{"formula": "MgZn2O3", "sg": "No. 5", "case": "C2-ordered, unlike-pair fraction 50%", "xc": "MACE-MPA-0 (machine-learned potential)", "energy difference ΔE with respect to the C2 arrangement having 56% dissimilar-atom pairs [meV/atom]": 1.152}